DFT results

## TaW₄Ir₅ (110) (P4/mmm), 7.8 Å thin film
r2SCAN+rVV10 results
N(E) within ~0.2 eV of E_F: 0.870 states/eV per atom

## WCuAl (P3₁12)
r2SCAN+SOC results
N(E) within ~0.2 eV of E_F: 0.549 states/eV per atom

## La₂NiSn₄ (Amm2)
HSE12s results
N(E) within ~0.2 eV of E_F: 0.367 states/eV per atom

## Ni3Cu7 (C2/m), (010) surface, 3.5 Å film
r2SCAN+rVV10 results
N(E) within ~0.2 eV of E_F: 0.957 states/eV per atom

## RuGeSi (P4/nmm)
DFT-LDA results
N(E) within ~0.2 eV of E_F: 0.289 states/eV per atom

## WCr (001) (Imma), 17.0 Å thin film
hybrid DFT (HSE06) results
N(E) within ~0.2 eV of E_F: 0.414 states/eV per atom

## SrTl (110) (Pm3̄m), 17.0 Å thin film
DFT (PBEsol) results
N(E) within ~0.2 eV of E_F: 0.702 states/eV per atom

## Ba2RhNi (R3m), (11-20) surface, 8.5 Å film
BEEF-vdW results
N(E) within ~0.2 eV of E_F: 0.962 states/eV per atom
spin polarization near E_F: -1.74 %
maximum local spin moment: 0.150 μ_B

## RhCo₄Ga₅ (110) (P4/mmm), 4.1 Å thin film
DFT (PBEsol) results
N(E) within ~0.2 eV of E_F: 1.384 states/eV per atom
spin polarization near E_F: -63.15 %
maximum local spin moment: 0.888 μ_B

## CaNbIr2Al (I-4m2), (100) surface, 6.2 Å film
DFT (r2SCAN) results
N(E) within ~0.2 eV of E_F: 0.651 states/eV per atom

## W₆Ag (100) (C2/m), 9.4 Å thin film
DFT (r2SCAN) results
N(E) within ~0.2 eV of E_F: 0.732 states/eV per atom

## MnFeAl2, (110) film, about 8 Å thick, with Ru for the outermost Fe
DFT (PBEsol) results
N(E) within ~0.2 eV of E_F: 0.700 states/eV per atom
spin polarization near E_F: -38.65 %
maximum local spin moment: 2.951 μ_B

## Ni₂Al₂Se₅ (P3̄m1)
r2SCAN+rVV10 results
remark: not the ground state; doubtful
N(E) within ~0.2 eV of E_F: 0.382 states/eV per atom

## Mn2B (Fddd), (010) surface, 5.3 Å film
DFT (PBEsol) results
remark: doubtful
N(E) within ~0.2 eV of E_F: 1.040 states/eV per atom
spin polarization near E_F: 17.35 %
maximum local spin moment: 2.810 μ_B

## La2ScTe2S2 (I4/mmm), (100) surface, 9.5 Å film
hybrid DFT (HSE06) results
N(E) within ~0.2 eV of E_F: 0.443 states/eV per atom

## CsRu₂As₂ (I4/mmm)
hybrid DFT (HSE06) results
N(E) within ~0.2 eV of E_F: 0.478 states/eV per atom

## RuO2 (C2/m), (100) surface, 20.7 Å film
DFT (r2SCAN) results
N(E) within ~0.2 eV of E_F: 0.546 states/eV per atom

## Ag₄Zn₅ (100) (I4/mmm), 16.5 Å thin film
hybrid DFT (HSE06) results
N(E) within ~0.2 eV of E_F: 0.260 states/eV per atom

## VCr7 (I4/mmm), (100) surface, 10.0 Å film
hybrid DFT (HSE06) results
N(E) within ~0.2 eV of E_F: 0.599 states/eV per atom

## SrAg₂GaGe (100) (I4mm), 6.7 Å thin film
DFT (r2SCAN) results
N(E) within ~0.2 eV of E_F: 0.495 states/eV per atom

## Hf₄S (001) (P2/c), 8.6 Å thin film
DFT-LDA results
N(E) within ~0.2 eV of E_F: 1.214 states/eV per atom

## Ti₆CoS₂ (101̄0) (P6̄2m), 5.8 Å thin film
DFT (r2SCAN) results
N(E) within ~0.2 eV of E_F: 1.226 states/eV per atom

## Zr2TaSe6 (R-3)
rVV10 results
remark: doubtful: the average over energy may be far from the value at the Fermi level itself, and can even change the other way
N(E) within ~0.2 eV of E_F: 0.438 states/eV per atom

## Au₅Ag₂In₃ (001) (C2/c), 5.2 Å thin film
HISS results
remark: doubtful
N(E) within ~0.2 eV of E_F: 0.281 states/eV per atom